Computed values

We ran DFT-PBEsol on Y2IrSi (space group Amm2) (+1% uniaxial strain along [001]) and found that its frequency of the lowest Γ-point optical mode (negative values denote imaginary frequencies) is 92.67 cm⁻¹.

When Ag2HgPbS2Te2 (space group Fmm2, no. 42) is calculated with DFT-r2SCAN, the frequency of the lowest Γ-point optical mode (negative values denote imaginary frequencies) is 21.19 cm⁻¹.

When ordered Sn0.125Si0.875 (space group Cm, no. 8) ((001) in-plane biaxial strain of -1.6%) is calculated with DFT-r2SCAN, the frequency of the lowest Γ-point optical mode (negative values denote imaginary frequencies) is 72.12 cm⁻¹.

We ran DFT-PBEsol on LiO (space group P42/mnm) (at 3 GPa) (remark: doubtful: two programs disagree under PBEsol) and found that its frequency of the lowest Γ-point optical mode (negative values denote imaginary frequencies) is 84.14 cm⁻¹.